- monoclinic HfO2 [P21/c], Ti on Hf's site next to a vacancy of O, charge 0, spin 1, on the O site with 3 Hf at a mean 2.08 Å, about C1 symmetry: r2SCAN on HSE06 geometries N↑ − N↓ summed over all Hf atoms 0.37 electrons, N↑ − N↓ summed over all O atoms 0.36 electrons, N↑ − N↓ summed over all Ti atoms 1.27 electrons
- HfZrO4 [Pc], Ti atom occupying a Hf lattice site (TiHf), polar orthorhombic phase, Hf and Zr in alternate (001) planes, charge +2, spin 1, about C1 symmetry: r2SCAN on HSE06 geometries (remark: a lower, rearranged state exists) N↑ − N↓ summed over all Hf atoms -0.01 electrons, N↑ − N↓ summed over all O atoms 2.10 electrons, N↑ − N↓ summed over all Ti atoms -0.05 electrons, N↑ − N↓ summed over all Zr atoms -0.04 electrons
- hafnon (HfSiO4), vacancy on the Hf sublattice (VHf), +1 charge state, S = 1/2, symmetry close to C1: PBEsol on HSE06 geometries (remark: the state is in doubt) N↑ − N↓ summed over all Hf atoms -0.01 electrons, N↑ − N↓ summed over all O atoms 1.02 electrons, N↑ − N↓ summed over all Si atoms -0.01 electrons
- diamond cubic Si, interstitial Hf (Hf_i), +2 charge state, spin-1, near-C_3v symmetry: DD-PBE0 on HSE06 geometries (remark: the ground state is unsure) N↑ − N↓ summed over all Hf atoms 0.51 electrons, N↑ − N↓ summed over all Si atoms 1.49 electrons